Calculated properties

Q: What does r2SCAN give for Zn2Ni9Mo in P4/mmm?
A: The spin polarization P of the electric current (P < 0 for minority spin) is 0.00 %, the minimum plasma energy ħω_p over all directions is 1.11 eV, the highest Drude plasma frequency along any direction is 2.93 eV, the ρλ product is 21.9 10⁻¹⁶ Ω m², the best-axis ρλ product is 15.3 10⁻¹⁶ Ω m² and the ρλ figure of merit along the least favorable axis is 157.5 10⁻¹⁶ Ω m².

Task: estimate the r2SCAN result for Rh6LaGe3Si in P-6m2.
Answer: spin polarization P of the electric current (P < 0 for minority spin) 0.00 %, minimum plasma energy ħω_p over all directions 3.07 eV, highest Drude plasma frequency along any direction 3.46 eV, ρλ product 21.8 10⁻¹⁶ Ω m², best-axis ρλ product 19.6 10⁻¹⁶ Ω m² and ρλ figure of merit along the least favorable axis 23.0 10⁻¹⁶ Ω m²

Q: What does r2SCAN give for ZrCo2Si2 in I4/mmm?
A: The spin polarization P of the electric current (P < 0 for minority spin) is 0.00 %, the minimum plasma energy ħω_p over all directions is 3.76 eV, the highest Drude plasma frequency along any direction is 5.58 eV, the ρλ product is 12.9 10⁻¹⁶ Ω m², the best-axis ρλ product is 8.7 10⁻¹⁶ Ω m² and the ρλ figure of merit along the least favorable axis is 17.0 10⁻¹⁶ Ω m².

Task: estimate the r2SCAN result for Al3Co2 in I4/mmm.
Answer: spin polarization P of the electric current (P < 0 for minority spin) 0.00 %, minimum plasma energy ħω_p over all directions 1.48 eV, highest Drude plasma frequency along any direction 4.43 eV, ρλ product 20.5 10⁻¹⁶ Ω m², best-axis ρλ product 15.1 10⁻¹⁶ Ω m² and ρλ figure of merit along the least favorable axis 75.3 10⁻¹⁶ Ω m²

Q: What does r2SCAN give for AlCu2Ni3 in P4mm?
A: The spin polarization P of the electric current (P < 0 for minority spin) is 0.00 %, the minimum plasma energy ħω_p over all directions is 2.28 eV, the highest Drude plasma frequency along any direction is 3.97 eV, the ρλ product is 15.8 10⁻¹⁶ Ω m², the best-axis ρλ product is 12.3 10⁻¹⁶ Ω m² and the ρλ figure of merit along the least favorable axis is 35.8 10⁻¹⁶ Ω m².

Q: What does r2SCAN give for Al3NiZr2 in R-3m?
A: The spin polarization P of the electric current (P < 0 for minority spin) is 0.00 %, the minimum plasma energy ħω_p over all directions is 1.71 eV, the highest Drude plasma frequency along any direction is 2.10 eV, the ρλ product is 42.9 10⁻¹⁶ Ω m², the best-axis ρλ product is 38.7 10⁻¹⁶ Ω m² and the ρλ figure of merit along the least favorable axis is 54.8 10⁻¹⁶ Ω m².

Q: What does r2SCAN give for AgLa in Pnma?
A: The spin polarization P of the electric current (P < 0 for minority spin) is 0.00 %, the minimum plasma energy ħω_p over all directions is 2.13 eV, the highest Drude plasma frequency along any direction is 2.56 eV, the ρλ product is 31.2 10⁻¹⁶ Ω m², the best-axis ρλ product is 29.4 10⁻¹⁶ Ω m² and the ρλ figure of merit along the least favorable axis is 32.3 10⁻¹⁶ Ω m².

Task: estimate the r2SCAN result for Al2PdNi in P4/mmm.
Answer: spin polarization P of the electric current (P < 0 for minority spin) 0.00 %, minimum plasma energy ħω_p over all directions 7.15 eV, highest Drude plasma frequency along any direction 7.45 eV, ρλ product 8.3 10⁻¹⁶ Ω m², best-axis ρλ product 8.1 10⁻¹⁶ Ω m² and ρλ figure of merit along the least favorable axis 8.7 10⁻¹⁶ Ω m²

Task: estimate the r2SCAN result for Ir2HfLu in P4/mmm.
Answer: spin polarization P of the electric current (P < 0 for minority spin) 0.00 %, minimum plasma energy ħω_p over all directions 3.42 eV, highest Drude plasma frequency along any direction 6.96 eV, ρλ product 13.5 10⁻¹⁶ Ω m², best-axis ρλ product 7.4 10⁻¹⁶ Ω m² and ρλ figure of merit along the least favorable axis 22.8 10⁻¹⁶ Ω m²

Task: estimate the r2SCAN result for SmIr2Si2 in I4/mmm.
Answer: spin polarization P of the electric current (P < 0 for minority spin) 0.00 %, minimum plasma energy ħω_p over all directions 3.84 eV, highest Drude plasma frequency along any direction 5.50 eV, ρλ product 16.4 10⁻¹⁶ Ω m², best-axis ρλ product 11.8 10⁻¹⁶ Ω m² and ρλ figure of merit along the least favorable axis 20.4 10⁻¹⁶ Ω m²

Q: What does r2SCAN give for AlCo3Si5 in C2/c?
A: The spin polarization P of the electric current (P < 0 for minority spin) is 0.00 %, the minimum plasma energy ħω_p over all directions is 4.71 eV, the highest Drude plasma frequency along any direction is 5.44 eV, the ρλ product is 11.7 10⁻¹⁶ Ω m², the best-axis ρλ product is 10.0 10⁻¹⁶ Ω m² and the ρλ figure of merit along the least favorable axis is 13.1 10⁻¹⁶ Ω m².

Q: What does r2SCAN give for Al6PdGd2Si4 in R-3m?
A: The spin polarization P of the electric current (P < 0 for minority spin) is 7 %, the minimum plasma energy ħω_p over all directions is 1.77 eV, the highest Drude plasma frequency along any direction is 4.43 eV, the ρλ product is 24.6 10⁻¹⁶ Ω m², the best-axis ρλ product is 18.0 10⁻¹⁶ Ω m² and the ρλ figure of merit along the least favorable axis is 93.5 10⁻¹⁶ Ω m².

Task: estimate the r2SCAN result for WZrSi in Pnma.
Answer: spin polarization P of the electric current (P < 0 for minority spin) 0.00 %, minimum plasma energy ħω_p over all directions 2.70 eV, highest Drude plasma frequency along any direction 3.59 eV, ρλ product 21.8 10⁻¹⁶ Ω m², best-axis ρλ product 17.0 10⁻¹⁶ Ω m² and ρλ figure of merit along the least favorable axis 28.8 10⁻¹⁶ Ω m²

Q: What does r2SCAN give for Zn3Cu2Sr in Cmcm?
A: The spin polarization P of the electric current (P < 0 for minority spin) is 0.00 %, the minimum plasma energy ħω_p over all directions is 4.20 eV, the highest Drude plasma frequency along any direction is 4.93 eV, the ρλ product is 15.6 10⁻¹⁶ Ω m², the best-axis ρλ product is 13.1 10⁻¹⁶ Ω m² and the ρλ figure of merit along the least favorable axis is 18.8 10⁻¹⁶ Ω m².

Q: What does r2SCAN give for ScRh7 in Fm-3m?
A: The spin polarization P of the electric current (P < 0 for minority spin) is 0.00 %, the minimum plasma energy ħω_p over all directions is 6.86 eV, the highest Drude plasma frequency along any direction is 6.86 eV, the ρλ product is 6.1 10⁻¹⁶ Ω m², the best-axis ρλ product is 6.1 10⁻¹⁶ Ω m² and the ρλ figure of merit along the least favorable axis is 6.1 10⁻¹⁶ Ω m².